Simulation summary

Calculations on an O atom (neighbours Ga at 1.83 Å (which has 4 O), Ga at 1.97 Å (5 O), In at 2.16 Å (5 O); 3.82 Å from the defect) at an O vacancy (charge 0; the missing O was bonded to 1 Ga and 2 Zn; nearest metals Zn at 1.5 Å, Ga at 1.7 Å, Zn at 1.9 Å, Ga at 3.2 Å and In at 3.6 Å) in a-InGaZnO (In:Ga:Zn = 1:4:1) with r2SCAN with a full core hole (remark: such values missed their lab check; a learned potential made the glass; includes a lasting rearrangement of the glass) yield an O K-edge onset energy relative to that of the same atom in the defect-free cell of -0.63 eV and an O K-edge XAS centroid shift vs. the same atom in the defect-free structure of -0.21 eV.
Calculations on an O atom (neighbours Ga at 1.95 Å (which has 5 O), Zn at 1.99 Å (4 O), In at 2.13 Å (6 O); 3.48 Å from the defect) at an O vacancy (charge 0; the missing O was bonded to 1 In and 2 Ga; nearest metals In at 1.4 Å, Ga at 2.0 Å, Ga at 2.5 Å, Zn at 3.5 Å and Ga at 3.5 Å) in a-InGaZnO (In:Ga:Zn = 2:3:1) with r2SCAN with half a core hole (remark: such values missed their lab check; a learned potential made the glass) yield an O K-edge onset energy relative to that of the same atom in the defect-free cell of -0.31 eV and an O K-edge XAS centroid shift vs. the same atom in the defect-free structure of 0.04 eV.
Calculations on an O atom (neighbours Ga at 1.84 Å (which has 4 O), Zn at 1.91 Å (3 O), Zn at 1.92 Å (4 O); 3.41 Å from the defect) at an O vacancy (charge +2; the missing O was bonded to 1 Ga and 3 Zn; nearest metals Zn at 2.3 Å, Zn at 2.8 Å, Zn at 3.3 Å, Zn at 3.3 Å and Zn at 3.6 Å) in amorphous ternary oxide containing gallium and zinc in a mole ratio of 1 to 2 with LAK with a full core hole on r2SCAN geometries (remark: such values missed their lab check; a learned potential made the glass; includes a lasting rearrangement of the glass) yield an O K-edge onset energy relative to that of the same atom in the defect-free cell of 0.35 eV and an O K-edge XAS centroid shift vs. the same atom in the defect-free structure of 0.14 eV.
With LAK with a full core hole on r2SCAN geometries, we obtain for an O atom (of a hydroxyl; neighbours Zn at 1.97 Å (which has 4 O), Zn at 2.07 Å (4 O), In at 2.34 Å (6 O); H at 0.993 Å; 0.99 Å from the defect) at interstitial H (charge +1; as a hydroxyl; nearest metals Zn at 2.3 Å, Zn at 2.4 Å, Zn at 2.5 Å, Zn at 2.6 Å and In at 2.8 Å) in a-InGaZnO (In:Ga:Zn = 1:3:6) (remark: such values missed their lab check; a learned potential made the glass; includes a lasting rearrangement of the glass) an O K-edge onset energy relative to that of the same atom in the defect-free cell of 1.74 eV and an O K-edge XAS centroid shift vs. the same atom in the defect-free structure of 1.43 eV.